Simulation summary

Within TPSS, Ca$_2$HgGe (space group Fm-3m, #225) is found to have a V/N of 25.5 Å³/atom.

Sb4SeTe5 (space group R-3m) was studied in DFT (LDA), where its V/N equals 30.4 Å³/atom.

CdGaAsSe (space group R3m) was studied in DFT-PBEsol, where its V/N equals 25.2 Å³/atom.

La$_2$Rh$_2$Sb (space group Immm, #71) was studied in PET-OMat-S (machine-learned potential), where its V/N equals 23.6 Å³/atom.